{"formula": "V-phase Ni₄Nb₄Si₇", "case": "(1 0 0) facet, spin polarization neglected", "xc": "r²SCAN", "work function [eV]": 4.89}
{"formula": "Al₅Ni₂Nb", "sg": "I4/mmm, no. 139", "case": "(1 1 4) facet, spin polarization neglected", "xc": "r²SCAN+rVV10", "work function [eV]": 4.67}
{"formula": "Ag₂Li₂Na", "sg": "P4/mmm, no. 123", "case": "(2 0 1) facet", "xc": "r²SCAN", "work function [eV]": 2.89}
{"formula": "Zr₂HfC₂", "sg": "C2/m, no. 12", "case": "(1 0 1̄) facet", "xc": "r²SCAN", "work function [eV]": 3.39}
{"formula": "Sr9Pb3N2", "sg": "P-3m1", "case": "(0001) surface", "xc": "r²SCAN", "work function [eV]": 3.33}
{"formula": "CoFe₅", "sg": "Cmmm, no. 65", "case": "(0 1 0) facet", "xc": "r²SCAN", "work function [eV]": 4.87}
{"formula": "Mn₅GeSi₂", "sg": "Amm2, no. 38", "case": "(0 1 0) facet", "xc": "r²SCAN", "work function [eV]": 4.78}
{"formula": "TaNbB", "sg": "Cmcm", "case": "(021) surface", "xc": "r²SCAN+rVV10", "work function [eV]": 4.12}
{"formula": "Cu₃Ni", "sg": "Pm3̄m, no. 221", "case": "(1 1 1) facet, spin polarization neglected", "xc": "r²SCAN", "work function [eV]": 4.89}
{"formula": "Hf5BSb3", "sg": "P63/mcm", "case": "(21-30) surface", "xc": "r²SCAN", "work function [eV]": 4.16}
{"formula": "Er3AlC", "sg": "Pm-3m", "case": "(210) surface", "xc": "r²SCAN", "work function [eV]": 3.08}
{"formula": "Hf2NbAl", "sg": "Cmcm", "case": "(110) surface", "xc": "r²SCAN", "work function [eV]": 3.93}
{"formula": "YNb2Al4", "sg": "I4/mmm", "case": "(112) surface", "xc": "r²SCAN", "work function [eV]": 3.89}
{"formula": "Th3In2C", "sg": "Cmmm", "case": "(111) surface", "xc": "r²SCAN", "work function [eV]": 3.34}
{"formula": "Bi₄Ba₃KO₁₂", "sg": "Pmm2, no. 25", "case": "(0 1 0) facet", "xc": "r²SCAN", "work function [eV]": 4.19}
{"formula": "Gd₂NaTe₃", "sg": "Immm, no. 71", "case": "(0 1 0) facet", "xc": "r²SCAN", "work function [eV]": 3.02}
{"formula": "Cd₂RhTh", "sg": "Cmcm, no. 63", "case": "(1 1 3) facet", "xc": "r²SCAN", "work function [eV]": 3.78}
{"formula": "CdAg₆", "sg": "R3̄, no. 148", "case": "(358̄1) facet", "xc": "r²SCAN", "work function [eV]": 4.21}
{"formula": "PtGe₂ (platinum digermanide)", "sg": "Pnnm, no. 58", "case": "(1 0 1) facet", "xc": "r²SCAN", "work function [eV]": 4.71}
{"formula": "LaRu2Si2", "sg": "I4/mmm", "case": "(105) surface", "xc": "PBEsol", "work function [eV]": 3.56}
{"formula": "Al₂CoMn", "sg": "I4/mmm, no. 139", "case": "(1 0 0) facet", "xc": "r²SCAN", "work function [eV]": 4.78}
{"formula": "Sn₃NaSe₄", "sg": "I4/mmm, no. 139", "case": "(1 0 0) facet", "xc": "r²SCAN+rVV10", "work function [eV]": 4.58}
{"formula": "Ni₄ScAs₂", "sg": "P4₂/mnm, no. 136", "case": "(2 1 1) facet, spin polarization neglected", "xc": "r²SCAN", "work function [eV]": 4.51}
{"formula": "Zr₂Mg", "sg": "R3̄m, no. 166", "case": "(101̄4) facet", "xc": "r²SCAN+rVV10", "work function [eV]": 3.86}